{"compound": "In2Ga3PSb4", "space_group": "No. 160", "method": "DFT (PBEsol)", "formation energy [eV/atom]": -0.07}
{"compound": "Y3Al3In2N8", "space_group": "P2/m", "method": "DFT (PBEsol)", "theoretical band gap [eV]": 1.87}
{"compound": "Ta2VO6", "space_group": "C2/m", "system": "neutral V vacancy, 36-atom cell", "method": "TPSSh", "theoretical gap between filled and empty levels [eV]": 1.084, "net spin moment of the cell [μB]": 7, "largest spin moment on one atom [μB]": 2.642}
{"compound": "Ta2VMo3(101) surface", "space_group": "No. 123", "system": "film thickness 11.9 Å", "method": "DFT (r2SCAN)", "density of states within about 0.2 eV of the Fermi level [states/eV per atom]": 0.868}
{"compound": "Cu6HfZr2As6", "space_group": "No. 162", "method": "hybrid DFT (HSE06)", "density of states within about 0.4 eV of the Fermi level [states/eV per atom]": 0.119}
{"compound": "HfFe2Ge", "space_group": "Fm-3m", "system": "(110) surface, 4.2 Å film", "method": "DFT (PBEsol)", "work function [eV]": 3.94}
{"compound": "wadsleyite (Mg2SiO4)", "system": "bismuth-on-silicon substitution, 1-in-4 replacement", "method": "DFT (r2SCAN)", "net spin moment of the cell [μB]": 1, "largest spin moment on one atom [μB]": 0.270}
{"compound": "In2Al4As5Sb", "space_group": "No. 156", "system": "gallium-on-aluminum substitution (site 2 of 4), 1-in-16 replacement", "method": "B3LYP", "theoretical widest gap near the Fermi level [eV]": 1.214, "theoretical gap between filled and empty levels [eV]": 1.214}